[r2SCAN] tetragonal Th8Cd3Cu in P422, tetragonal, Cd-site Al (site 3 of 3), sublattice concentration 1/6: substitution energy = -0.6 eV
[r2SCAN] AlCu in R-3m, Zn substituting for Al, 1 in 16 (remark: doubtful: it includes the strain energy of another functional's geometry): substitution energy = 0.2 eV